First-principles data

Calculations on SnPb2STe2 [P3m1, #156] (-0.8% biaxial strain in the (0001) plane) with LDA yield an E_strained − E_unstrained of 0.949 meV atom⁻¹ and an average in-plane normal stress (+ tensile, − compressive) of -0.610 GPa.

With PBEsol, we obtain for MgCdSSe [R3m, #160] (+0.75% biaxial strain in the (0001) plane) a V/N of 26 Å^3/atom.